Simulation summary

ZrMn4In8 intermetallic in I4/mmm | DFT (PBE) | net magnetization: 0.92 μB/atom
Ta4MoC5 in R-3m | r2SCAN meta-GGA | a: 3.148 Å | unit-cell edge length c: 38.46 Å | crystal density: 13.28 g/cc | mean nearest-neighbour distance: 2.220 Å
ordered YSc1.5Al0.5N3 in Cm | r2SCAN meta-GGA | calculated bandgap energy: 0.72 eV
zinc tin copper oxide (ZnSnCu2O4) in I4mm | r2SCAN meta-GGA (remark: doubtful: it includes the strain energy of another functional's geometry) | E_form: -0.93 eV atom⁻¹